Computed values

Within r2SCAN, orthorhombic SrLuCuSe₃ (Cmcm) is found to have a G-modulus of 20 GPa and an elastic modulus (E) of 54 GPa.
tetragonal Ca₂In₅Bi (P4/mmm) was studied in r2SCAN, where its G-modulus equals 16 GPa and its elastic modulus (E) equals 43 GPa.
Within r2SCAN, CaRuO4 (P-1) is found to have a G-modulus of 34 GPa and an elastic modulus (E) of 90 GPa.
Within r2SCAN, hexagonal TbFe₄B (P6/mmm) is found to have a G-modulus of 88 GPa and an elastic modulus (E) of 222 GPa.